Calculated properties

r2SCAN predicts that PtSn4 (Ccce) (-0.5% uniaxial strain along [100]) has a density of 9.327 g/cm³, a mean distance to the nearest neighbour of 2.797 Å, a shortest distance from Pt to its first shell of neighbours of 2.797 Å, a longest distance from Pt to its first shell of neighbours of 2.814 Å and a mean transverse strain of 0.125 %.

HSE06 gives trigonal HgPb$_5$Se$_3$Te$_3$ (P3m1, no. 156) a density of 8.360 g/cm³, a mean distance to the nearest neighbour of 3.097 Å, a lattice constant a of 4.442 Å, a lattice constant c of 21.58 Å and a mean distance from the Hg site to its 6 nearest neighbours of 2.962 Å.

r2SCAN gives rhombohedral Zn$_3$SnSe$_3$Te (R3m, no. 160) a density of 5.143 g/cm³, a mean distance to the nearest neighbour of 2.537 Å, a lattice constant a of 4.099 Å, a lattice constant c of 45.23 Å and a mean distance from the Sn site to its 4 nearest neighbours of 3.002 Å.

r2SCAN predicts that monoclinic In$_4$TeS$_3$ (P2$_1$, no. 4) has a density of 5.155 g/cm³, a mean distance to the nearest neighbour of 2.579 Å, a lattice constant a of 6.384 Å, a lattice constant b of 10.89 Å, a lattice constant c of 6.443 Å and a β of the conventional cell of 100.8 °.